With r²SCAN+rVV10, we obtain for Rb4I3 (I4/mmm) a theoretical band gap of 0.00 eV.
Calculations on NaCl-type terbium monosulfide with DFT (PBE) (remark: 4f levels left out) yield a theoretical band gap of 0.00 eV.
Calculations on Ca2Zn2HfN4 (R-3m) with r2SCAN meta-GGA yield a theoretical band gap of 1.24 eV.
Calculations on tribarium silicate (P-43m) with HSE06 hybrid DFT yield a theoretical band gap of 4.43 eV.